* Rb3BiO3 [P213], (110) surface: r²SCAN surface formation energy 0.3 J/m²
* Y5SbTe4(001) slab [I4/mmm, #139]: r²SCAN surface formation energy 0.3 J/m²
* AlTi2O5(201) slab [C2/m, #12]: r²SCAN surface formation energy 1.1 J/m²
* BaRhPb(100) slab [C2/m, #12]: r2SCAN+rVV10 surface formation energy 0.6 J/m²
* Li4HgBi3(111) slab [P4/mmm, #123]: r2SCAN+rVV10 surface formation energy 0.5 J/m²
* NiIrSi(210) slab [F-43m, #216], no spin: r²SCAN surface formation energy 2.2 J/m²
* SrZnIn2Sn(112) slab [I4mm, #107]: r²SCAN surface formation energy 0.5 J/m²
* Ba2SiTe4 [P21/m], (011) surface: r2SCAN+rVV10 surface formation energy 0.3 J/m²